First-principles data

r2SCAN with HSE06 band edges predicts that Zn_Cu in stannite-type InZn2CuSe4 (in the growth that favours it most) has a formation energy ΔE_f with the Fermi level at the center of the bandgap of 0.03 eV.
HSE06 predicts that Si on Al's site next to Zr on Al's site in wurtzite AlN [P63mc] (remark: the host may rearrange around Si_Al–Zr_Al(-2)) has a net spin magnetic moment m_s at defect charge -2 of 0 μ_B.